Simulation summary

Compound & Symmetry & System & Method & Calculated band gap [eV] \\
\hline
Cs2PtCl2Br2 & Pmm2 & - & HISS & 4.13 \\
C11b Cr2Al & I4/mmm & +1.6% biaxial strain in the (110) plane, other dimensions held & HSE & 0.00 \\
rock-salt ZrC & Fm-3m & +1.5% biaxial strain in the (110) plane & HSE & 0.00 \\
Hf$_{2}$CN$_{4}$ & P$\bar{3}$m1 & - & DD-RSH-CAM & 3.90 \\